Relaxed structures from a DFT study of these cases:
- MoCl5 adsorbed on a full inhibitor layer of imidazole (bound by imidazole → C3H3N2* + ½ H2; 6.1 per nm²) on bare W(110)
- the reaction MoCl5 → MoCl4* + Cl* at a full inhibitor layer of imidazole (bound by imidazole → C3H3N2* + ½ H2; 6.1 per nm²) on bare W(110)
- the reaction [C3H2N2]H* + MoCl5 → [C3H2N2]MoCl4* + HCl at a full inhibitor layer of imidazole (bound by imidazole → C3H3N2* + ½ H2; 6.1 per nm²) on bare W(110)
- MoCl5 adsorbed on a full inhibitor layer of imidazole (bound by imidazole → C3H3N2* + ½ H2; 6.1 per nm²), less one molecule per cell, on bare W(110)
- the reaction MoCl5 → MoCl4* + Cl* at a full inhibitor layer of imidazole (bound by imidazole → C3H3N2* + ½ H2; 6.1 per nm²), less one molecule per cell, on bare W(110)

They can include metastable forms and reference structures, such as a clean host or a free molecule. Learned potentials proposed many of the starting structures, and made any amorphous part.

A slab (C24Cl5H24MoN16W84, net moment 2.8 μB), relaxed in r2SCAN+rVV10 with the first 42 atoms held:
154
Lattice="12.9382 0 0 -5.9863 11.47 0 0 0 27.5" pbc="T T F"
W 3.862 0.273 6
W 11.586 0.819 6
W 6.373 1.365 6
W 1.159 1.912 6
W 8.883 2.458 6
W 3.669 3.004 6
W -1.545 3.55 6
W 6.179 4.096 6
W 0.965 4.643 6
W 8.69 5.189 6
W 3.476 5.735 6
W -1.738 6.281 6
W 5.986 6.827 6
W 0.772 7.374 6
W 8.497 7.92 6
W 3.283 8.466 6
W -1.931 9.012 6
W 5.793 9.558 6
W 0.579 10.104 6
W -4.635 10.651 6
W 3.09 11.197 6
W 0 0 8.235
W 7.724 0.546 8.235
W 2.51 1.092 8.235
W 10.235 1.639 8.235
W 5.021 2.185 8.235
W -0.193 2.731 8.235
W 7.531 3.277 8.235
W 2.317 3.823 8.235
W 10.042 4.37 8.235
W 4.828 4.916 8.235
W -0.386 5.462 8.235
W 7.338 6.008 8.235
W 2.124 6.554 8.235
W -3.09 7.101 8.235
W 4.635 7.647 8.235
W -0.579 8.193 8.235
W 7.145 8.739 8.235
W 1.931 9.285 8.235
W -3.283 9.832 8.235
W 4.441 10.378 8.235
W -0.772 10.924 8.235
W -1.536 3.551 10.448
W 3.297 8.464 10.425
W -1.919 8.986 10.44
W 3.852 0.261 10.471
W 11.57 0.819 10.465
W 6.392 1.375 10.471
W 1.159 1.895 10.473
W 8.879 2.471 10.471
W 3.66 3.009 10.496
W 6.165 4.108 10.479
W 0.943 4.64 10.461
W 8.696 5.191 10.464
W 3.473 5.728 10.49
W -1.739 6.29 10.475
W 5.983 6.814 10.488
W 0.792 7.365 10.46
W 8.496 7.923 10.462
W 5.8 9.559 10.471
W 0.582 10.095 10.476
W -4.638 10.651 10.471
W 3.09 11.194 10.496
W 5.047 2.22 12.605
W -0.217 2.678 12.643
W 10.057 4.392 12.643
W 7.341 6.013 12.612
W 2.119 6.594 12.595
W 7.135 8.724 12.617
W -3.282 9.838 12.631
W -0.762 10.89 12.614
W 7.707 0.598 12.67
W 2.566 1.078 12.699
W 10.224 1.684 12.702
W 7.463 3.257 12.721
W 2.273 3.83 12.663
W -0.371 5.493 12.7
W -3.122 7.081 12.736
W 4.573 7.674 12.652
W -0.562 8.191 12.718
W 1.918 9.281 12.685
W 4.447 10.331 12.695
W -5.948 11.467 12.671
W 4.782 4.966 12.802
N 6.333 7.511 14.223
C 3.508 2.379 14.294
N 3.669 3.795 14.393
C 5.719 6.218 14.365
N 0.441 11.309 14.359
C 1.317 10.234 14.511
C -3.83 10.671 14.536
C 0.146 3.546 14.568
C 9.997 0.776 14.664
C 9.367 4.076 14.661
C -1.311 7.945 14.731
N 4.455 10.959 14.724
N -5.072 11.261 14.674
N 8.068 3.675 14.762
N -0.07 4.879 14.754
N -2.574 7.441 14.789
C 6.639 7.999 15.496
C 6.205 0.422 15.61
N 3.316 1.968 15.599
H 7.097 8.963 15.631
H 5.595 1.299 15.72
C 3.485 4.146 15.724
N 5.762 6.011 15.725
N 0.319 3.018 15.814
N 1.559 10.168 15.843
N -3.35 10.517 15.822
H 3.21 0.997 15.855
N 9.796 4.298 15.93
N 9.757 1.138 15.956
H 0.523 2.045 15.986
H 3.451 5.175 16.03
N -0.953 8.214 16.017
H -2.508 9.999 16.039
C 4.498 10.541 16.024
C -5.353 11.391 16.017
C 7.7 3.668 16.083
C -0.003 5.162 16.092
C -2.978 7.371 16.099
H 9.363 2.022 16.247
H -2.213 4.627 16.168
H 5.321 5.246 16.217
Cl 2.773 7.336 16.192
H -0.04 8.521 16.34
H 2.147 9.462 16.277
H 4.784 9.545 16.318
H 12.615 0.266 16.376
H 6.718 3.377 16.417
H 8.99 6.999 16.382
C 6.276 7.072 16.407
C 3.295 3.027 16.462
H -0.07 6.155 16.494
C 0.896 11.167 16.526
C -4.299 10.9 16.737
C 10.064 0.107 16.811
C 0.231 3.994 16.767
C 8.775 4.063 16.833
C -1.965 7.841 16.885
H 3.132 2.93 17.524
H 6.298 7.083 17.486
H 0.967 11.247 17.598
H 0.382 3.819 17.819
H -4.161 10.786 17.801
H 9.928 0.163 17.879
H 8.893 4.199 17.895
H -1.84 7.915 17.953
Cl 4.494 5.372 18.615
Mo 2.753 7.077 18.559
Cl 0.948 8.705 18.676
Cl 4.375 8.763 18.951
Cl 1.291 5.517 19.549

A slab (C24Cl5H24MoN16W84, net moment 2.8 μB), relaxed in r2SCAN+rVV10 with the first 42 atoms held:
154
Lattice="12.9382 0 0 -5.9863 11.47 0 0 0 27.5" pbc="T T F"
W 3.862 0.273 6
W 11.586 0.819 6
W 6.373 1.365 6
W 1.159 1.912 6
W 8.883 2.458 6
W 3.669 3.004 6
W -1.545 3.55 6
W 6.179 4.096 6
W 0.965 4.643 6
W 8.69 5.189 6
W 3.476 5.735 6
W -1.738 6.281 6
W 5.986 6.827 6
W 0.772 7.374 6
W 8.497 7.92 6
W 3.283 8.466 6
W -1.931 9.012 6
W 5.793 9.558 6
W 0.579 10.104 6
W -4.635 10.651 6
W 3.09 11.197 6
W 0 0 8.235
W 7.724 0.546 8.235
W 2.51 1.092 8.235
W 10.235 1.639 8.235
W 5.021 2.185 8.235
W -0.193 2.731 8.235
W 7.531 3.277 8.235
W 2.317 3.823 8.235
W 10.042 4.37 8.235
W 4.828 4.916 8.235
W -0.386 5.462 8.235
W 7.338 6.008 8.235
W 2.124 6.554 8.235
W -3.09 7.101 8.235
W 4.635 7.647 8.235
W -0.579 8.193 8.235
W 7.145 8.739 8.235
W 1.931 9.285 8.235
W -3.283 9.832 8.235
W 4.441 10.378 8.235
W -0.772 10.924 8.235
W 8.869 2.471 10.448
W -1.534 3.546 10.438
W 8.7 5.187 10.448
W -1.757 6.298 10.449
W 3.294 8.445 10.441
W -1.929 8.999 10.433
W 3.852 0.266 10.481
W 11.577 0.82 10.479
W 6.395 1.363 10.457
W 1.158 1.893 10.52
W 3.675 3.008 10.488
W 6.169 4.103 10.469
W 0.951 4.646 10.457
W 3.467 5.715 10.516
W 5.979 6.812 10.483
W 0.8 7.368 10.462
W 8.487 7.926 10.459
W 5.798 9.576 10.502
W 0.582 10.095 10.475
W -4.637 10.661 10.493
W 3.09 11.192 10.491
W 7.711 0.567 12.646
W 10.252 1.682 12.635
W 5.053 2.204 12.59
W -0.191 2.764 12.64
W -0.436 5.469 12.577
W 7.37 5.991 12.583
W 7.136 8.7 12.631
W -3.3 9.809 12.619
W -0.76 10.889 12.634
W 7.495 3.227 12.71
W 2.321 3.774 12.712
W 10.055 4.391 12.657
W 2.087 6.571 12.675
W -3.091 7.082 12.739
W 4.561 7.649 12.671
W -0.589 8.231 12.657
W 1.923 9.26 12.695
W 4.443 10.324 12.659
W 12.933 0.002 12.818
W 2.513 1.124 12.755
W 4.823 4.976 12.798
C 0.482 4.074 14.234
C 3.695 2.496 14.325
N 1.085 5.38 14.277
N 6.57 7.393 14.252
N 3.798 3.919 14.416
C 5.831 6.171 14.352
N 0.435 11.248 14.403
C 10.533 0.781 14.526
C 1.423 10.272 14.513
C -3.661 10.65 14.537
N 5.402 11.155 14.476
N 1.338 0.157 14.571
C 9.368 3.995 14.663
C -1.221 7.967 14.7
N 8.115 3.486 14.786
N -2.446 7.398 14.835
C 7.092 7.692 15.512
N 3.493 2.096 15.628
N 0.14 3.805 15.551
C 1.041 5.808 15.608
C 6.246 0.372 15.652
C 3.552 4.285 15.735
N 5.983 5.822 15.675
H 7.732 8.546 15.659
N 10.125 0.883 15.814
H 5.558 1.183 15.796
H -0.493 3.056 15.779
N 1.783 10.27 15.828
N -3.311 10.433 15.842
C 5.438 10.581 15.752
C 1.066 0.458 15.903
H 3.338 1.139 15.902
N 9.823 4.197 15.931
H 1.51 6.726 15.913
N -0.762 8.206 15.958
H 5.984 9.685 15.982
H 9.424 1.54 16.133
C 7.798 3.384 16.117
H -2.262 4.693 16.142
H 5.52 5.045 16.123
H 3.548 5.313 16.054
H -2.666 9.714 16.143
H 0.306 1.158 16.193
C -2.723 7.259 16.176
H 0.15 8.583 16.178
H 2.515 9.67 16.209
Cl 3.666 7.86 16.273
C 0.443 4.865 16.368
C 6.711 6.728 16.377
H 6.851 3.006 16.466
C 3.374 3.162 16.473
H 9.298 6.829 16.536
C 1.076 11.219 16.534
C 4.677 11.329 16.58
C -4.127 11.165 16.692
C 8.858 3.834 16.853
C -1.669 7.758 16.894
H 0.27 4.868 17.433
H 6.867 6.63 17.439
H 3.185 3.06 17.53
H 4.441 11.19 17.625
H 1.226 11.341 17.595
H -4.081 11.066 17.765
H 9.001 3.927 17.916
H -1.467 7.804 17.951
Mo 3.687 7.789 18.628
Cl 4.574 5.537 18.708
Cl 1.429 6.948 18.776
Cl 5.884 8.718 18.893
Cl 2.784 9.966 19.122

A slab (C24H24N16W84), relaxed in r2SCAN+rVV10 with the first 42 atoms held:
148
Lattice="12.9382 0 0 -5.9863 11.47 0 0 0 25" pbc="T T F"
W 3.862 0.273 6
W 11.586 0.819 6
W 6.373 1.365 6
W 1.159 1.912 6
W 8.883 2.458 6
W 3.669 3.004 6
W -1.545 3.55 6
W 6.179 4.096 6
W 0.965 4.643 6
W 8.69 5.189 6
W 3.476 5.735 6
W -1.738 6.281 6
W 5.986 6.827 6
W 0.772 7.374 6
W 8.497 7.92 6
W 3.283 8.466 6
W -1.931 9.012 6
W 5.793 9.558 6
W 0.579 10.104 6
W -4.635 10.651 6
W 3.09 11.197 6
W 0 0 8.235
W 7.724 0.546 8.235
W 2.51 1.092 8.235
W 10.235 1.639 8.235
W 5.021 2.185 8.235
W -0.193 2.731 8.235
W 7.531 3.277 8.235
W 2.317 3.823 8.235
W 10.042 4.37 8.235
W 4.828 4.916 8.235
W -0.386 5.462 8.235
W 7.338 6.008 8.235
W 2.124 6.554 8.235
W -3.09 7.101 8.235
W 4.635 7.647 8.235
W -0.579 8.193 8.235
W 7.145 8.739 8.235
W 1.931 9.285 8.235
W -3.283 9.832 8.235
W 4.441 10.378 8.235
W -0.772 10.924 8.235
W 6.403 1.353 10.444
W -1.532 3.548 10.443
W 3.294 8.446 10.434
W -1.93 9.005 10.436
W 3.856 0.269 10.476
W 11.576 0.825 10.484
W 1.155 1.892 10.51
W 8.87 2.473 10.455
W 3.676 3.013 10.481
W 6.17 4.093 10.478
W 0.959 4.645 10.464
W 8.696 5.187 10.458
W 3.472 5.717 10.517
W -1.759 6.298 10.45
W 5.982 6.808 10.478
W 0.8 7.365 10.46
W 8.488 7.925 10.462
W 5.795 9.577 10.497
W 0.577 10.096 10.472
W -4.64 10.657 10.49
W 3.091 11.195 10.49
W 7.71 0.568 12.648
W 10.263 1.688 12.648
W 5.035 2.198 12.613
W -0.161 2.785 12.649
W -0.436 5.475 12.585
W 7.353 6 12.594
W -0.604 8.241 12.649
W 7.133 8.711 12.632
W -3.316 9.811 12.628
W 2.489 1.106 12.704
W 7.491 3.233 12.711
W 2.369 3.743 12.717
W 10.05 4.392 12.673
W 2.078 6.576 12.68
W -3.09 7.083 12.737
W 4.566 7.658 12.666
W 1.919 9.254 12.674
W 4.445 10.325 12.656
W -0.76 10.91 12.651
W 4.817 5.016 12.808
W 6.934 11.468 12.809
C 0.532 4.14 14.241
N 1.04 5.488 14.296
C 5.755 6.259 14.349
N 6.59 7.417 14.275
C 3.996 2.653 14.395
N 1.345 0.227 14.538
C 10.555 0.797 14.535
N 3.771 4.044 14.481
C 1.476 10.246 14.471
C -3.651 10.72 14.519
N 5.392 11.146 14.5
N 0.476 11.214 14.453
C 9.345 4.03 14.675
C -1.277 8.067 14.684
N 8.092 3.519 14.804
N -2.448 7.405 14.873
N 0.108 3.863 15.556
C 0.802 5.964 15.591
C 7.085 7.687 15.554
C 6.402 0.339 15.713
N 3.717 2.169 15.662
H -0.636 3.188 15.676
N 5.768 5.941 15.702
H 7.79 8.487 15.707
N 10.164 0.939 15.836
C 3.361 4.34 15.784
N 1.926 10.199 15.779
N -3.26 10.578 15.831
C 5.416 10.582 15.777
C 1.111 0.603 15.855
H 3.632 1.188 15.87
H 5.735 1.157 15.914
N 9.795 4.258 15.945
H 1.142 6.945 15.867
N -0.849 8.46 15.921
H 5.971 9.688 15.996
H 2.822 9.789 16.005
H 0.374 1.34 16.113
H 9.457 1.599 16.134
C 7.765 3.449 16.13
H -2.304 4.784 16.136
H 5.342 5.103 16.063
H 3.123 5.344 16.086
H 0.01 8.967 16.075
H -2.624 9.858 16.146
C -2.715 7.349 16.215
C 0.203 5.008 16.33
C 6.576 6.78 16.416
H 6.813 3.073 16.47
C 3.306 3.19 16.492
C 1.3 11.189 16.528
H 9.345 6.863 16.607
C 4.683 11.364 16.604
C -4.061 11.352 16.66
C 8.82 3.916 16.87
C -1.72 8.003 16.897
H -0.103 5.027 17.364
H 2.981 3.008 17.504
H 6.747 6.647 17.472
H 1.535 11.36 17.567
H -3.964 11.332 17.734
H 4.496 11.286 17.663
H 8.957 4.021 17.933
H -1.552 8.163 17.949

A slab (C24Cl5H24MoN16W84, net moment 1.5 μB), relaxed in r2SCAN+rVV10 with the first 42 atoms held:
154
Lattice="12.9382 0 0 -5.9863 11.47 0 0 0 27.5" pbc="T T F"
W 3.862 0.273 6
W 11.586 0.819 6
W 6.373 1.365 6
W 1.159 1.912 6
W 8.883 2.458 6
W 3.669 3.004 6
W -1.545 3.55 6
W 6.179 4.096 6
W 0.965 4.643 6
W 8.69 5.189 6
W 3.476 5.735 6
W -1.738 6.281 6
W 5.986 6.827 6
W 0.772 7.374 6
W 8.497 7.92 6
W 3.283 8.466 6
W -1.931 9.012 6
W 5.793 9.558 6
W 0.579 10.104 6
W -4.635 10.651 6
W 3.09 11.197 6
W 0 0 8.235
W 7.724 0.546 8.235
W 2.51 1.092 8.235
W 10.235 1.639 8.235
W 5.021 2.185 8.235
W -0.193 2.731 8.235
W 7.531 3.277 8.235
W 2.317 3.823 8.235
W 10.042 4.37 8.235
W 4.828 4.916 8.235
W -0.386 5.462 8.235
W 7.338 6.008 8.235
W 2.124 6.554 8.235
W -3.09 7.101 8.235
W 4.635 7.647 8.235
W -0.579 8.193 8.235
W 7.145 8.739 8.235
W 1.931 9.285 8.235
W -3.283 9.832 8.235
W 4.441 10.378 8.235
W -0.772 10.924 8.235
W -1.533 3.553 10.437
W 8.709 5.198 10.448
W 0.786 7.363 10.448
W 3.298 8.46 10.425
W -1.92 8.994 10.435
W 3.858 0.28 10.466
W 11.57 0.819 10.458
W 6.371 1.371 10.472
W 1.15 1.882 10.45
W 8.862 2.453 10.494
W 3.656 3.006 10.509
W 6.178 4.093 10.487
W 0.959 4.633 10.495
W 3.487 5.745 10.489
W -1.729 6.29 10.475
W 6.001 6.816 10.489
W 8.505 7.925 10.465
W 5.803 9.548 10.472
W 0.58 10.112 10.484
W -4.642 10.651 10.457
W 3.077 11.194 10.49
W 10.194 1.705 12.632
W 10.023 4.427 12.616
W 7.399 6.026 12.62
W 2.129 6.571 12.609
W 7.147 8.751 12.632
W 1.887 9.256 12.646
W -3.285 9.857 12.609
W 4.427 10.413 12.631
W -0.776 10.915 12.613
W 2.471 1.072 12.691
W 5.055 2.268 12.713
W -0.298 2.693 12.661
W 7.45 3.261 12.728
W 2.28 3.748 12.654
W 4.812 5.028 12.703
W -0.373 5.464 12.732
W -3.102 7.116 12.728
W -0.546 8.188 12.683
W -5.982 11.467 12.695
W 7.737 0.567 12.802
W 4.567 7.787 12.758
C 5.773 6.219 14.172
N 6.379 7.513 14.174
C 9.216 0.769 14.504
C 2.942 2.172 14.484
C 1.268 10.127 14.528
C -3.794 10.767 14.48
N 0.272 11.095 14.475
C 9.31 4.272 14.631
Cl 2.865 5.175 14.577
N 4.174 11.245 14.561
N 4.263 2.392 14.747
C -0.437 3.465 14.656
C -1.228 7.86 14.691
N -5.084 11.199 14.73
N 8.031 3.83 14.79
N -0.165 4.779 14.842
N -2.542 7.529 14.793
Cl 3.674 8.167 15.025
N 5.698 5.879 15.568
C 6.615 7.856 15.595
H 1.269 2.371 15.739
N 2.275 2.405 15.656
N -3.175 10.685 15.705
C 5.968 0.041 15.77
N 9.116 1.228 15.794
H 5.511 4.915 15.807
H 7.274 8.698 15.769
H -2.23 10.346 15.825
C 4.599 11.078 15.839
N -0.595 2.924 15.908
N 9.8 4.503 15.876
N 1.568 10.003 15.861
H 5.21 0.767 15.977
C 4.376 2.78 16.05
N -0.778 8.05 15.959
H -0.981 2.003 16.066
H 8.512 1.988 16.086
C 7.764 3.779 16.14
H -2.224 4.888 16.072
C -2.9 7.526 16.117
H 5.295 10.311 16.125
C -5.228 11.319 16.089
C -0.052 5.031 16.192
H 0.186 8.238 16.204
C 6.657 6.637 16.34
H 2.194 9.317 16.278
H 9.04 7.305 16.445
H 5.303 2.98 16.547
H 12.782 0.138 16.571
C 9.922 0.519 16.623
C 3.133 2.798 16.625
H 6.832 3.468 16.565
H 0.281 5.974 16.588
C 0.769 10.815 16.622
C -4.052 10.973 16.699
C 8.863 4.204 16.829
C -0.339 3.884 16.877
H 7.412 6.155 16.941
Mo 4.854 7.432 16.935
C -1.8 7.84 16.864
H 2.826 3.094 17.614
H 9.943 0.67 17.691
H 0.83 10.814 17.698
H -3.801 10.905 17.745
Cl 2.448 7.625 17.796
H -0.36 3.672 17.933
H 9.03 4.335 17.886
H -1.653 7.918 17.928
Cl 5.582 9.121 18.421
Cl 4.998 5.554 18.479
